DFT results

formula; system; functional; remark; result
non-crystalline Ga2O3; "Ga atom (neighbours O at 1.94, 1.95, 1.95 and 2.05 Å; H at 1.62 Å; nearest metal Ga at 2.93 Å; 1.62 Å from the defect) at an O vacancy holding one H (charge -1; as H on metal; the missing O was bonded to 3 Ga; nearest metals Ga at 1.6 Å, Ga at 1.9 Å, Ga at 2.4 Å, Ga at 3.2 Å and Ga at 3.5 Å)"; r2SCAN; "such values missed their lab check; a learned potential made the glass; metals trap two of the electrons, and in HSE06 such forms are almost never as stable as charge +1"; "quadrupole coupling C_Q of ⁷¹Ga 16.8 MHz; field-gradient asymmetry η 0.61"
a-InGaO (In:Ga = 1:2); "Ga atom (neighbours O at 1.86, 1.87, 1.88 and 1.89 Å; nearest metal Ga at 2.91 Å; 2.47 Å from the defect) at interstitial H (charge +1; as a hydroxyl; nearest metals Ga at 2.5 Å, In at 2.6 Å, In at 2.6 Å, In at 2.9 Å and In at 2.9 Å)"; r2SCAN; "such values missed their lab check; a learned potential made the glass; includes a lasting rearrangement of the glass"; "quadrupole coupling C_Q of ⁷¹Ga -6.8 MHz; field-gradient asymmetry η 0.54"
a-InGaZnO4 (cooling rate 3 K/ps); Ga atom (bonded to 4 O at 1.82 to 1.86 Å), no defects, quench #5; r²SCAN with semicore states; "such values missed their lab check; a learned potential made the glass"; quadrupole coupling C_Q of ⁷¹Ga 6.4 MHz
a-GaZnO (Ga:Zn = 5:1); "Ga atom (bonded to 4 O; 3.97 Å from the defect) at an O vacancy holding two H (charge +2; as one H on metal and a hydroxyl; the missing O was bonded to 3 Ga; nearest metals Ga at 1.8 Å, Ga at 1.9 Å, Ga at 2.2 Å, Ga at 3.4 Å and Ga at 3.7 Å)"; HSE06 on r²SCAN geometries; "such values missed their lab check; a learned potential made the glass"; quadrupole coupling C_Q of ⁷¹Ga -16.1 MHz